We ran r²SCAN ΔSCF on r²SCAN+rVV10 geometries on a surface Ta atom (bonded to 10 Ta, and to 2 C of the adsorbate; 0.1 Å above the adsorbate-free surface's top heavy atom) beside intact adsorbed HfCp(NMe2)3 on adsorbate-free Ta (110) facet (adsorbate coverage of 0.81 per nm²) (remark: its lab check passed, but had no case like this; partly dissociated, with a bond stretched by over 18%) and found that its core-level Ta 4f7/2 binding energy (from the Fermi level, calibrated to one measured line) is 22.23 eV, its core-level Ta 4f7/2 binding-energy shift (relative to the substrate's own line) is 0.66 eV, its initial-state part of the Ta 4f7/2 shift (relative to the substrate's own line) is 0.74 eV and its final-state (screening) part of the Ta 4f7/2 shift (relative to the substrate's own line) is -0.08 eV.